Calculations on a neutral vacancy on the P sublattice (site 1 of 2) in K2P3 (space group Fddd) (40-atom host supercell) with evGW0@r2SCAN yield a calculated E_gap (HOMO-LUMO) of 1.622 eV. With rVV10, we obtain for Sn3Bi12S19Cl2 (space group Cm) (middle pair) a calculated E_gap (HOMO-LUMO) of 0.000 eV. With PBEsol, we obtain for Pb-site In (site 1 of 3) in Pb6S2Se3Te (space group P-3m1) (1-in-24 replacement) a calculated E_gap (HOMO-LUMO) of 0.000 eV. With PBEsol, we obtain for Mn substituting for Hg in stannite Cu2HgSiTe4 (space group I-42m) (1 in 4) a calculated E_gap (HOMO-LUMO) of 0.000 eV. With HSE06, we obtain for Hg4S2SeTe (space group I-42m) a calculated E_gap (HOMO-LUMO) of 0.000 eV. With PBEsol, we obtain for Sb-site Sn in InAlPSb (space group Pmc21) (1-in-8 replacement) a calculated E_gap (HOMO-LUMO) of 0.000 eV. Calculations on In-site Cu in thortveitite-type indium germanate (space group C2/m) (1-in-6 replacement) with PBEsol yield a calculated E_gap (HOMO-LUMO) of 0.508 eV. With HSE06, we obtain for a freestanding sheet of Sn2Te2Se a calculated E_gap (HOMO-LUMO) of 0.000 eV. With rev-vdW-DF2, we obtain for a neutral As vacancy (next to 3 Ga and 1 In) in InGa3As3Sb (space group Pm) (32-atom cell) a calculated E_gap (HOMO-LUMO) of 0.000 eV. With DD-r2SCANH, we obtain for Cu-site Al in RaCuB2O5 (space group C2) (20% Al doping) (remark: doubtful: the k-mesh, or the interpolation on it, may be too coarse) a calculated E_gap (HOMO-LUMO) of 0.723 eV. Calculations on N-site Se (site 1 of 2) in cubic zinc nitride (1-in-16 replacement) with LDA yield a calculated E_gap (HOMO-LUMO) of 0.000 eV. Calculations on Se substituting for As (site 3 of 4) in In3Ga3P2As4 (space group P1) (1 in 8) with LDA yield a calculated E_gap (HOMO-LUMO) of 0.000 eV. With rMGGAC, we obtain for Si-site Ir in β-cristobalite silica (space group I-42d) (25% Ir doping) a calculated E_gap (HOMO-LUMO) of 1.226 eV. With BEEF-vdW, we obtain for Ba3Mn2WO9 (space group P-3m1) a calculated E_gap (HOMO-LUMO) of 0.000 eV. With HSE06, we obtain for In-site Pb (site 6 of 8) in In4NP3 (space group R3m) (4.17% Pb doping) a calculated E_gap (HOMO-LUMO) of 0.000 eV. Calculations on Te-site Bi (site 2 of 7) in CdHg6Te7 (space group Cm) (1-in-21 replacement) with HSE06 yield a calculated E_gap (HOMO-LUMO) of 0.000 eV. Calculations on Si-site Br in SrSi2-type barium disilicide (1-in-16 replacement) with PBEsol yield a calculated E_gap (HOMO-LUMO) of 0.000 eV. Calculations on a neutral As vacancy (site 4 of 6) in In4Al3PAs6 (space group R3m) (42-atom cell) with HSE06 yield a calculated E_gap (HOMO-LUMO) of 0.000 eV. Calculations on Ti-site Re in LN-type zinc metatitanate (1-in-8 replacement) with HSEsol yield a calculated E_gap (HOMO-LUMO) of 2.347 eV and a net spin magnetic moment per cell of 3 μ_B. With AM05, we obtain for In6Al2P5Sb3 (space group Pm) a calculated E_gap (HOMO-LUMO) of 0.000 eV. Calculations on a neutral vacancy on the S sublattice (site 3 of 6) in HfZr3S6Se2 (space group P1) (24-atom host supercell) with HSE06+D3(BJ) (remark: doubtful: the moment doesn't fit the electron count, so bands are partly filled on this k-mesh) yield a calculated E_gap (HOMO-LUMO) of 0.000 eV, a net spin magnetic moment per cell of 1 μ_B and a max. atomic spin moment ms of 0.099 μ_B. Calculations on TaAs (space group I41md) with HSE06 yield a calculated E_gap (HOMO-LUMO) of 0.024 eV. With HSE06, we obtain for a substitutional Bi impurity in BC8 silicon (3.12% Bi doping) a calculated E_gap (HOMO-LUMO) of 0.000 eV. Calculations on LiAg2SbSe4 (space group I-4) with PBEsol0 yield a calculated E_gap (HOMO-LUMO) of 1.777 eV.